Calculated properties

tetragonal NbVO₄ in #119 was studied in DFT (PBEsol), where its net moment equals 0.3 μB/atom.
Within r2SCAN meta-GGA, Ti3CrMo2N6 in P-6 is found to have a net moment of 0.1 μB/atom.
2H-BaMnO3 in P63/mmc was studied in LDA+U (remark: not the ground state), where its net moment equals 0.6 μB/atom.
Within DFT (PBE), a (001) film of Co (about 9 Å thick, with Ru for the outermost Co) is found to have a net moment of 0.9 μB/atom.
tetragonal Fe₂KAs₂ in #139 was studied in AM05, where its net moment equals 0.3 μB/atom.
Within DFT (PBEsol), a sheet of alpha-MoCl3 in C2/m (1 layer) is found to have a net moment of 0.2 μB/atom.
Within DFT (PBE), tetragonal NbTiO₄(100) in #119 (5.9 Å slab) is found to have a net moment of 0.0 μB/atom.
Within rev-vdW-DF2, an isolated sheet of monoclinic PtMnS₄ in #10 (2L) is found to have a net moment of 0.5 μB/atom.
orthorhombic TaVSe₄(100) in #65 (8.7 Å slab) was studied in WC, where its net moment equals 0.3 μB/atom.
Within DFT (PBEsol), cubic Au₃Co in #221 (remark: not the ground state) is found to have a net moment of 0.4 μB/atom.
tetragonal ordered Mn₂RuSi₀.₅Ge₀.₅ in #115 was studied in vdW-DF (remark: doubtful), where its net moment equals 0.5 μB/atom.
Within DFT (PBE), monoclinic Mn₄S₅O₃ in #6 (remark: not the ground state) is found to have a net moment of 0.9 μB/atom.
Within revTPSS, Mo6MnFeAl4 in I4mm is found to have a net moment of 0.1 μB/atom.
Within DFT (PBE), rhombohedral MnW₃ in #166 is found to have a net moment of 0.3 μB/atom.
Within r2SCAN meta-GGA, α-TiCl3 in R-3 is found to have a net moment of 0.2 μB/atom.
orthorhombic GaCoAgO₃(100) in #31 (6.0 Å slab) was studied in DFT (PBE), where its net moment equals 0.5 μB/atom.